{"formula": "rhombohedral YTlS2", "sg": "R-3m", "xc": "HSE06@PBE", "calculated band gap [eV]": 1.98}
{"formula": "cubic RhAg3", "sg": "Pm-3m", "xc": "rSCAN", "electronic DOS in a window of about ±0.4 eV centered on the Fermi energy [states/eV per atom]": 0.672}